Computed values

[MACE-MPA-0 (machine-learned potential)] trigonal Zn3Cd2MgO6 (P3m1, no. 156): E_f = -1.59 eV atom⁻¹
[DFT-PBEsol] cubic Fe3N4 (Fd-3m, no. 227), keeping the Fe3O4 lattice: mean nearest-neighbour (NN) spacing = 1.943 Å, ⟨d⟩ from the N site to its 4 NNs = 1.978 Å
[DFT-PBE] tetragonal Ta2EuO6 (P4/mmm, no. 123), under biaxial strain of -2.4% in the (001) plane, other dimensions fixed: net magnetization = 0.75 Bohr magnetons per atom
[GFN1-xTB (tight binding)] ordered W0.5Mo0.5S2, 2D form, uniaxial strain of +1.5% parallel to the shortest primitive vector, no Poisson relaxation: calculated Eg^dir = 1.649 eV
[GFN1-xTB (tight binding)] cubic NiCo3Si8 (Pm-3m, no. 221), uniaxially strained by +1% along [110]: mean atomic volume = 13.9 Å3/atom
[DFT-PBEsol] MgCd2Zn2Te5 (Imm2), +1% biaxial strain in the (001) plane: hole effective mass mh* harmonically averaged over directions = 0.213 m0, total energy per atom referenced to zero strain = 0.820 meV per atom, average in-plane stress (tensile positive) = 0.458 GPa
[DFT-PBE] tetragonal VPbO2S (P4/mmm, no. 123): net magnetization = 0.20 Bohr magnetons per atom
[DFT-r2SCAN] PtSTe, 2D form (remark: doubtful): electron work function = 3.97 eV